Calculated properties

compound, space group, system, theory, remark, result
"CoSi₂ thermal ALD with alternating Co(CH₂CHCH₂)(CO)₃ and SiH₄ pulses, Co(CH₂CHCH₂)(CO)₃ first, on Si-terminated CoSi₂(111)", -, "doses: 10 Pa for 2 s then 100 Pa for 10 s, with 5 s purges", a mean-field microkinetic model on optB88-vdW//rev-vdW-DF2 (worse than guessing on published processes), "this model missed its lab check; growth from the precursor alone may be false; the model has no sink for the precursor's carbon, so any that stays limits growth; self-limited growth, with solid C favoured", net per-cycle Co growth at 300 °C 0.76 atoms/nm²; net per-cycle Si growth at 300 °C 1.5 atoms/nm²
Si(001)-(2×1):H surface (termination intact outside the sites involved), -, "loss peak (mostly the Ge-H stretch of GeH2 bonded to two Si; the lower in wavenumber of 2 such) in the infrared difference spectrum (after less before, reacting groups only, field normal to the surface, 20 cm-1 line width) of the step Cl* + H* → HCl(g) (with both atoms from the first of two neighbouring top atoms that aren't dimerised (SiH-Cl and GeH-H); each site atom also has an outer H), A_cell = 2.4 nm²", r2SCAN+rVV10, the product may have lower forms, vibrational frequency in the harmonic approximation 2085 cm⁻¹
Al(iPr-amd)(CH₃)* → Al(CH₃)* + iPr-amd* on Al/Ni-terminated NiAl(110), -, "iPr-amd: N,N'-diisopropylacetamidinate", optB88-vdW//rev-vdW-DF2, this method puts whole depositions too far uphill, "energy change of the surface reaction, each species adsorbed on its own 0.47 eV"
aqueous cleavage of the B-O bond of [B(OH)2(OOH)-OH]⁻ by H2O2 (keeping its O-O bond), -, "3 further explicit waters, etchant at 1 mol/L, an alternative to the lowest path found, dissociative path", ωB97M-V/SMD//B3LYP-D4, this method missed its lab check, "ΔG‡(25 °C, largest rise from reactants or any earlier minimum) 68.4 kJ/mol"
SiI3OC(CH3)(CHC(CH3)(O)) adsorbed on Si-terminated MnP-type RhSi(011) (axes b < a < c), -, -, r2SCAN+rVV10//rev-vdW-DF2, "the same calculation in rev-vdW-DF2 missed its lab check on binding energies; a lower, chelated state may have been missed", harmonic Gibbs free energy of adsorption at 10 Pa and 200 °C -1.20 eV; harmonic Gibbs free energy of adsorption at 10 Pa and 300 °C -0.87 eV; harmonic Gibbs free energy of adsorption at 10 Pa and 400 °C -0.55 eV
HZO, No. 7, "oxygen–zirconium divacancy (v_O–v_Zr), polar orthorhombic phase, Hf and Zr in alternate (001) planes, charge -1, spin 1/2, on the O site with 1 Hf and 2 Zr at a mean 2.11 Å, about C1 symmetry, nucleus: Hf with 7 O at 2.09 to 2.23 Å, 2.09 Å from the atom with the most spin", DD-PBE0 on HSE06 geometries, this charge is never the stable one; the isotropic part lacks core polarization, isotropic component of the ¹⁷⁷Hf hyperfine tensor -16.4 MHz; b(¹⁷⁷Hf) in A∥ = a + 2b -0.83 MHz
HfCl4 adsorbed on bare Ti(0001), -, "coverage 0.84 per nm², reacted: split into HfCl2 (on Ti) and 2 × Cl (on Ti), 2 Hf-Cl bonds opened", vdW-DF2, the same calculation in r2SCAN+rVV10 missed its lab check; other products may be lower, reactive adsorption energy relative to the gas-phase molecule (negative = exothermic) -3.81 eV
aluminum nitride, No. 186, "interstitial H atom at the (112̄0) PSF, R = 1/2[11̄01], q = +1", r2SCAN meta-GGA, not checked against measurements, segregation energy at the lowest-energy site in the fault (negative = bound) -0.764 eV
F_O in low-density a-InGaZnO₄ (4.75 g/cm³), -, "mean over sites, EF = Ec, versus ½F₂ and ½O₂", HSE06 hybrid DFT, "a learned potential made the glass; not checked against measurements; some of its traps are shallow in r2SCAN, and may ionise in a larger cell", formation energy in charge state -1 -0.04 eV
"fluorinated α-Al2O3(0001), with 10.2 F per nm²", -, "reaction Al(HCOO)2* + F* + HCOOH(g) → Al(HCOO)3* + HF(g) at a top Al atom (originally bonded to 3 F and 3 O), in a rebuilt form of the surface, 1.37 nm² cell", rev-vdW-DF2//r2SCAN+rVV10, "not checked against measurements; the starting site has a lower form; the surface has many rebuilt forms, and lower ones may exist", ΔE_uptake of the ligand 0.44 eV
Mo((CH3)3CN)2(N(CH3)2)2 adsorbed on Mo(110) precovered with 9.1 NH per nm², -, 1.75 nm² cell, optB88-vdW//rev-vdW-DF2, the same calculation in rev-vdW-DF2 missed its lab check on clean surfaces; it may split as it lands, "surface binding energy of the adsorbate, Eb (negative if bound) -1.37 eV"
an isolated pair of neutral Si and Ba atoms, -, "lowest electronic state found, classical scattering by the repulsive part of the potential, Ba striking Si at rest, by laboratory energy", scalar-relativistic r2SCAN, not checked against measurements, Sn(E = 589 eV) 773 eV Å²; Sn(E = 1767 eV) 1320 eV Å²; Sn(E = 5890 eV) 2140 eV Å²; Sn(E = 17669 eV) 3030 eV Å²